Computed values

According to PBE, the (110) surface of galena (PbS) (Fm-3m) (4.2 Å film) has a theoretical lowest direct band-gap energy E_dir of 1.901 eV. When bulk PbS (rocksalt, Fm-3m) is measured, the smallest direct gap is 0.41 eV (300 K).
According to HSE06@PBE, the (010) surface of GeSiO4 (Cmmm) (6.1 Å film) has a theoretical lowest direct band-gap energy E_dir of 4.367 eV.
At the HSE06@PBE level, a nanosheet of monoclinic Bi3 Sb3 Se4 Te5 (Cm, no. 8) (1L) shows a theoretical lowest direct band-gap energy E_dir of 1.424 eV.
According to r2SCAN+D3(BJ)-ATM, the (010) surface of monoclinic Al1 As2 Ga3 P2 (Cm, no. 8) (9.8 Å thick layer) has a theoretical lowest direct band-gap energy E_dir of 1.575 eV.
At the HSE06@PBE level, the (110) surface of CsI (Fm-3m) (13.5 Å film) shows a theoretical lowest direct band-gap energy E_dir of 4.403 eV. In experiments on bulk CsI (Pm-3m), the band gap is 6.2 eV.
At the HSE06@PBE level, the (110) surface of zinc-blende GaN (F-43m) (9.7 Å film) shows a theoretical lowest direct band-gap energy E_dir of 2.632 eV. Measurements on bulk GaN (cubic, F-43m) find a band gap of 3.3 eV.
According to PBE0@PBE, the (110) surface of SnPtS4 (Imma) (10.2 Å film) has a theoretical lowest direct band-gap energy E_dir of 2.051 eV.
According to HSE06@PBE, orthorhombic Al1 H1 O2 (Cmc21, no. 36) has a theoretical lowest direct band-gap energy E_dir of 7.257 eV.